Computed values

With r2SCAN+rVV10 with HSE06 band edges, we obtain for a cubic TbHg(110)/cubic RuSi(110) stack (remark: this method failed a lab check: a barrier's change between two metals on one substrate; 4f levels left out) an electron injection barrier of 0.45 eV and a hole injection barrier of 0.24 eV.
Calculations on CaSi/AlP(001) with r2SCAN with HSE06 band edges (remark: this method failed a lab check: a barrier's change between two contacts on one III–V crystal; this method failed a lab check: a barrier's change between two nitrides or other such compounds on Si or Ge) yield an electron injection barrier of 0.51 eV and a hole injection barrier of 1.75 eV.
Calculations on Pt3Ga/SiGe(110) with r2SCAN with HSE06 band edges (remark: this method failed its lab check) yield an electron injection barrier of 0.86 eV and a hole injection barrier of 0.17 eV.
Calculations on amorphous La0.7Si0.3O1N0.43 on GaN with r2SCAN with hybrid band edges (remark: a learned potential made the glass; this method failed a lab check: barrier for electrons) yield a CBO (La0.7Si0.3O1N0.43 − GaN) of 1.706 eV.
Calculations on a film of TiN(001) on ZrSiO4(100) with r2SCAN+rVV10 with HSE06 band edges yield an electron injection barrier of 1.18 eV.
Calculations on AuPb2/ZnO(000-1) with r2SCAN with HSE06 band edges (remark: this method failed its lab check) yield an electron injection barrier of 0.44 eV and a hole injection barrier of 2.06 eV.
Calculations on WRh3/AlN(0001) with r2SCAN with HSE06 band edges (remark: this method failed its lab check) yield an electron injection barrier of 3.34 eV and a hole injection barrier of 2.27 eV.
With r2SCAN with hybrid band edges, we obtain for the B2Ca2O5/4H-SiC insulator-semiconductor interface (remark: a learned potential made the glass; this method failed a lab check: barrier for electrons) a CBO (B2Ca2O5 − 4H-SiC) of 0.968 eV.
With r2SCAN with HSE06 band edges, we obtain for Li/3C-SiC(110) (remark: this method failed its lab check) an electron injection barrier of 0.77 eV and a hole injection barrier of 1.46 eV.
Calculations on Zr3Si2/β-Ga2O3(001) with r2SCAN with HSE06 band edges (remark: this method failed its lab check) yield an electron injection barrier of -0.10 eV and a hole injection barrier of 4.28 eV.
Calculations on Ni2Si/Si(110), with Ga segregated at the interface with r2SCAN with HSE06 band edges (remark: this method failed its lab check) yield an electron injection barrier of 0.45 eV and a hole injection barrier of 0.67 eV.
Calculations on a hexagonal Nb4AlC3(0001)/cubic MnSe(100) stack with r2SCAN+rVV10 with HSE06 band edges (remark: this method failed a lab check: a barrier's change between two metals on one substrate) yield an electron injection barrier of 0.66 eV and a hole injection barrier of 1.54 eV.
With r2SCAN+rVV10 with HSE06 band edges, we obtain for a rutile IrO2(100)/tetragonal Si3Ge(112) [diamond structure (110)] stack (remark: this method failed a lab check: a barrier's change between two metals on one substrate) an electron injection barrier of 0.67 eV and a hole injection barrier of 0.15 eV.
Calculations on Zr2Ni/BP(110) with r2SCAN with HSE06 band edges (remark: this method failed its lab check) yield an electron injection barrier of 1.16 eV and a hole injection barrier of 0.78 eV.
Calculations on HfH2/4H-SiC(0001) with r2SCAN with HSE06 band edges (remark: this method failed its lab check) yield an electron injection barrier of 1.65 eV and a hole injection barrier of 1.49 eV.
Calculations on a L10 MnPt(001)/cubic Mg3NF3(100) stack with r2SCAN+rVV10 with HSE06 band edges (remark: this method failed a lab check: a barrier's change between two metals on one substrate) yield an electron injection barrier of 2.95 eV and a hole injection barrier of 2.54 eV.
Calculations on a TaN(10-10) [P-6m2]/tetragonal GeO2(100) stack with r2SCAN+rVV10 with HSE06 band edges (remark: this method failed a lab check: a barrier's change between two metals on one substrate) yield an electron injection barrier of 0.90 eV and a hole injection barrier of 2.85 eV.
Calculations on the Tm0.9Y0.1O1.5/GaN insulator-semiconductor interface with r2SCAN with hybrid band edges (remark: a learned potential made the glass; this method failed a lab check: barrier for electrons; 4f levels left out) yield a CBO (Tm0.9Y0.1O1.5 − GaN) of 1.448 eV.
Calculations on ErH2/Si(100) with r2SCAN with HSE06 band edges (remark: this method failed its lab check; 4f levels left out) yield an electron injection barrier of 0.01 eV and a hole injection barrier of 1.11 eV.
With r2SCAN+rVV10 with HSE06 band edges, we obtain for Fm-3m Ir(110) on Pnma SrIn2O4(001) (remark: this method failed a lab check: a barrier's change between two metals on one substrate) an electron injection barrier of 0.44 eV and a hole injection barrier of 3.05 eV.
Calculations on Pbam Y4C5(110) on I4/mmm CaO2(001) with r2SCAN+rVV10 with HSE06 band edges (remark: this method failed a lab check: a barrier's change between two metals on one substrate) yield an electron injection barrier of 3.06 eV and a hole injection barrier of 2.05 eV.
Calculations on NiSi/BP(001) with r2SCAN with HSE06 band edges (remark: this method failed a lab check: a barrier's change between two contacts on one III–V crystal; this method failed a lab check: a barrier's change between two nitrides or other such compounds on Si or Ge) yield an electron injection barrier of 1.36 eV and a hole injection barrier of 0.58 eV.
Calculations on a hexagonal ZrNi3(10-10)/GaSe(0001) [P63/mmc] stack with r2SCAN+rVV10 with HSE06 band edges (remark: this method failed a lab check: a barrier's change between two metals on one substrate) yield an electron injection barrier of 0.63 eV and a hole injection barrier of 1.17 eV.
Calculations on AuGa/O-terminated diamond(111) with r2SCAN with HSE06 band edges (remark: this method failed its lab check) yield an electron injection barrier of 4.17 eV and a hole injection barrier of 1.13 eV.